Calculated properties

With RPBE, we obtain for interstitial O at the asymmetric 52.2° grain boundary (3 -4 0)/(2 -11 10) (Σ75) in CsCl-type RuAl (site ranked 1 of 127 from the most stable by a learned potential, 0.75 solute atoms per nm²) (remark: not checked against measurements) a segregation energy from its most stable site in bulk RuAl (negative if bound) of -1.89 eV.